Simulation summary

Q: What does MACE-MPA-0 (machine-learned potential) give for neutral Ta(Ti) in Sr3TaTi2O9 in P-3m1, No. 164 (45-atom cell, chemical potentials of the pure elements)?
A: The formation energy is 1.61 eV.

Q: What does r²SCAN give for the (110) surface of HgZn2S3 in Cmc21 (7.6 Å film)?
A: The surface energy σ is 0.36 J/m².